Formula, System, Theory, Remark, ¹⁷O quadrupolar coupling constant C_Q [MHz]
amorphous InGaZnO4, "O atom (bonded to 2 In and 1 Ga; 3.11 Å from the defect) at an O vacancy holding one H (charge +1; as H on metal; the missing O was bonded to 1 In, 1 Ga and 2 Zn; nearest metals Ga at 2.0 Å, Zn at 2.2 Å, Zn at 2.4 Å, In at 3.0 Å and Ga at 3.1 Å)", HSE06 on r2SCAN geometries, such values missed their lab check; a learned potential made the glass, 4.32